BEEF-vdW on rescaled rev-vdW-DF2 geometries predicts that Co in place of one Ru atom in the top plane of the Ru(0001) surface (remark: the same calculation in rev-vdW-DF2 missed its lab check on pure metals; reference state: a lower magnetic state may have been missed) has a segregation energy E_seg with respect to the same type of site at a depth of 4.2 Å (negative if this site is favoured) of -0.23 eV.